First-principles data

| Crystal | Symmetry | Functional | Compression modulus [GPa] |
|---|---|---|---|
| IrMg$_3$O$_6$ | R-3, rhombohedral | r²SCAN | 144 |